compound, symmetry, system, theory, result
YNa2IO6, "P2_1/c, #14", -, r²SCAN, net magnetic moment μ 0.0 μB/atom
Be19Pd4, "P-43m, #215", spin polarization neglected, r2SCAN+rVV10, average volume per atom 9 Å³ per atom